DFT results

PET-OMat-S (machine-learned potential) run on V2PtNiSi2 [R3m] finished: ΔEf = -0.4 eV atom⁻¹
DFT (PBE) run on chromium iron iridium germanide CrFeIr₄Ge₂ [R3̄m, No. 166] (remark: doubtful: it includes the strain energy of another functional's geometry) finished: ΔEf = 0.0 eV atom⁻¹
PBE+D3(BJ) run on AuGaSTe [R3m] finished: mean atomic volume = 26 A^3/atom
DFT (PBE) run on WZ gallium arsenide, at a pressure of 0.5 GPa finished: volumetric strain = -0.783 %